formula, case, method, remark, I_IR per cell (E ⊥ surface) [km/mol]
Si(001)-2×1 with adsorbed H on all spectator sites, "band of the Ge-Cl stretch of Cl bonded to Ge (one mode per cell) at the reacting site before the step Cl* + H* → HCl(g) (with one atom from each of two neighbouring top atoms that aren't dimerised (GeH-Cl and GeH-H); each site atom also has an outer H), supercell cross-section 2.4 nm²", rev-vdW-DF2, not checked against measurements, 16
Q³ α-cristobalite SiO2(101) surface (4.9 SiOH nm⁻²), "band of the C-C stretch of CH bonded to two C (mixed with the skeletal bend at CH bonded to two C; bend of CH bonded to two C; the 4th highest in wavenumber of 4 such; one mode per cell) at the reacting site after the step O-H* + SiPh(OMe)3 → O-SiPh(OMe)2* + MeOH, supercell cross-section 1.6 nm²", r²SCAN+rVV10, not checked against measurements; the product may have lower forms, 0.5